Simulation summary

Compound  Space group  System  Functional  Remark  Surface energy per unit area [J/m2]  measured
monoclinic ZrGa2Al3 (001) surface  C2/c, no. 15  slab thickness = 15.6 Å  DFT (LDA)  doubtful: it includes the strain energy of another functional's geometry  1.03  -
orthorhombic CoPTe (100) surface  Pmn21, no. 31  slab thickness = 5.4 Å  DFT (PBEsol)  -  1.21  -
cubic AuBiAs (001) surface  P213, no. 198  slab thickness = 13.1 Å  PET-MAD-S 1.6 (machine-learned potential)  -  0.47  -
tetragonal ScHfSn (100) surface  P4/nmm, no. 129  slab thickness = 6.3 Å  rev-vdW-DF2  doubtful: it includes the strain energy of another functional's geometry  1.70  -
Au2SnSb  R3m  (11-20) surface, 6.2 Å film  MS-B86bl  doubtful: it includes the strain energy of another functional's geometry  0.48  -
rhombohedral gold (0001) surface  R-3m, no. 166  slab thickness = 21.4 Å  EAM (force field)  -  0.78  Au (fcc, Fm-3m): mean surface energy 1.4 J/m² (solid surface tension)
orthorhombic FePd5 (010) surface  Cmmm, no. 65  slab thickness = 17.2 Å  PET-OMat-S (machine-learned potential)  -  1.47  -
tetragonal LaRuCoB2 (100) surface  I-4m2, no. 119  slab thickness = 7.5 Å  DFT (r2SCAN)  -  2.19  -
Sn5GeSe6  C2/m  (010) surface, 18.7 Å film  DFT (r2SCAN)  -  0.26  -
tetragonal Pt2Pd3Cu (110) surface  P4/mmm, no. 123  slab thickness = 5.8 Å  PET-MAD-S 1.6 (machine-learned potential)  -  1.86  -
tetragonal SrScHfPt2 (100) surface  I-4m2, no. 119  slab thickness = 9.1 Å  mBEEF  doubtful: it includes the strain energy of another functional's geometry  1.29  -
SrIn5  P6/mmm  (11-20) surface, 10.3 Å film  BLYP  doubtful: it includes the strain energy of another functional's geometry  0.27  -
cubic AgInBi (110) surface  F-43m, no. 216  slab thickness = 7.2 Å  DFT (PBEsol)  -  0.50  -
monoclinic Cu5Ge (100) surface  C2/m, no. 12  slab thickness = 3.8 Å  r2SCAN+SOC  doubtful: it includes the strain energy of another functional's geometry  1.66  -
monoclinic Au6Cu5In (001) surface  P2/m, no. 10  slab thickness = 13.3 Å  hybrid DFT (HSE06)  doubtful: it includes the strain energy of another functional's geometry  1.09  -
HfZrAg  I4mm  (100) surface, 4.8 Å film  DFT (LDA)  doubtful: it includes the strain energy of another functional's geometry  2.04  -